{"formula": "cubic O3Y2", "sg": "Ia-3, No. 206", "case": "oxygen–oxygen complex (O_i–O_i), q = +1, S = 1/2, approximately C1 symmetry", "xc": "DD-PBE0 on HSE06 geometries", "net spin on all the O atoms [electrons]": 1.01, "net spin on all the Y atoms [electrons]": -0.01}